At the HSE06 ΔSCF on r2SCAN geometries level, glassy InGaZnO4 (melt-quench model no. 7, without defects) (remark: such values missed their lab check; a learned potential made the glass) shows a change in the mean binding-energy difference O 1s less In 3d (relative to crystalline In2O3) of 0.11 eV, a change in the mean binding-energy difference O 1s less Ga 2p (relative to crystalline β-Ga2O3) of -0.19 eV and a change in the mean binding-energy difference O 1s less Zn 2p (relative to crystalline ZnO) of -0.21 eV.